Si–N bond cleavage by HF together with H$_3$O⁺ in the silicon nitride cluster model Si(NH$_2$)F$_2$-N(SiH$_3$)$_2$ in aqueous solution, explicit solvation by 3 extra waters, 1 molar etchant in preassociated form, associative channel, distinct from the lowest channel identified / LC-ωPBE-D3(BJ)/SMD//B3LYP-D4 (remark: this method missed its lab check; ωB97M-V's Si-N barriers are far below those from measured etch rates) / Gibbs energy barrier at 25 °C (largest rise from the reactants or any minimum reached first): 36.8 kJ/mol